First-principles data

Task: estimate the Boltzmann equation in the hybrid HSE06 result for Zn2InSbN4 in Pmn21.
Answer: relative coherence contribution to the lattice thermal conductivity at 300 K (BTE, HSE06) 0.46 %, lattice thermal conductivity anisotropy ratio κ_max/κ_min at 300 K (BTE, HSE06) 1.22, LTC in the most thermally resistive direction at 300 K from the phonon Boltzmann equation at the HSE06 level 35.92 W/m-K, mean relative phonon linewidth at 300 K (HSE06) 0.5 % and HSE06-BTE ⟨κ_l⟩ at 300 K 40.81 W/m-K

Q: What does DFT (r2SCAN) give for Al2BiS4 in #126?
A: The crystal density is 3.75 g/cm³, the energy above the convex hull of competing phases is -41 meV/atom and the cohesion energy is 4.07 eV atom⁻¹.

Task: estimate the r2SCAN's bands with HSE06's correction to the gap (with spin-orbit coupling) result for AlBCu2Se4 in #82 (temperature: 900, carriers: electrons, doping: 19).
Answer: calculated band-gap energy (incl. SOC) 2.61 eV

Task: estimate the hybrid DFT (HSE06) result for BiO4Sc in #65.
Answer: calculated min. direct gap 1.93 eV, crystal density 6.91 g/cm³ and energy above the convex hull of competing phases 50 meV/atom

Task: estimate the hybrid DFT (HSE06) result for AgErO8W2 in #12.
Answer: static relative permittivity 16

Task: estimate the DFT (r2SCAN) result for Cu3Se2 in #113.
Answer: ΔE_f -0.2 eV atom⁻¹
In the lab, it shows a formation enthalpy of -96.8 kJ/mol (298.15 K, mean of direct synthesis calorimetry and electrochemical cell results).

Q: What does r2SCAN+rVV10 give for MnNi2Te3(10-1) in #11?
A: The γ_surf is 0.2 J m-2.

Q: What does r2SCAN+U, with HSE06's ε∞ give for FeMg3O4 in #12?
A: The maximum zone-center phonon frequency with LO-TO splitting is 711 cm^-1.